First-principles data

Formula, Symmetry, System, Method, Result
Ru2 Sc1 Si2, No. 139, -, r²SCAN, cell volume per atom 15.7 Å³ per atom
Sb2 Sr9 Te6, No. 115, -, r²SCAN+rVV10, total magnetic moment per atom 0.00 μB per atom
Al8 O14 Sn1(001) surface, No. 12, on: cation, r²SCAN, ΔE_ads(NH3) at a metal/metalloid cation site -1.86 eV
O6 Ta2 Ti1(110) surface, No. 136, -, r²SCAN, surface formation energy 0.84 J/m2
Bi1 Ru3 Sb5, No. 4, -, r²SCAN+rVV10, computed band gap E_g 0.11 eV
Bi3 Ga5 O12, No. 230, -, r²SCAN, total magnetic moment per atom 0.00 μB per atom
Li7 N7 Zr4, No. 156, -, r²SCAN, incompressibility 132 GPa
Cs2NdScS4, P2/c, -, r²SCAN+rVV10, incompressibility 48 GPa